crystal & symmetry & case & method & remark & effective mass of electrons [m_0] \\
\hline
Zr2Pt2GaBi & No. 122 & under biaxial strain of +1% in the (110) plane & PBEsol & - & 0.81 \\
Rb2Se5 & C2/m & - & PBEsol & - & 0.37 \\
cubic double perovskite Ba2YNbO6 & - & +1% uniaxial deformation along [111] & LDA & doubtful & 0.65 \\
Li2MgTiS4 & No. 82 & - & PBEsol & - & 2.40 \\
KBiSSe & No. 8 & - & r2SCAN & - & 0.24 \\
SnBrI & Pnma & on the lattice of SnClI & rVV10 & doubtful & 0.30 \\
C6H8Cl4Hg2N2 & No. 2 & - & r2SCAN+D4 & - & 1.93 \\
BaNb2O6 & Pmma & +1.6% biaxial strain in the (010) plane & r2SCAN & doubtful: the result may have an error that comes from the set-up or the analysis & 0.65 \\